DFT results

Within DFT-r2SCAN, KTlF4 (space group P21/m) is found to have a density of 6.39 g/cm3, an energy above the convex hull of competing phases of 53 meV/atom and a cohesion energy of 3.44 eV atom⁻¹. Experiment gives KTlF4 (P31) a density of 5.65 g/cm³ (measured density).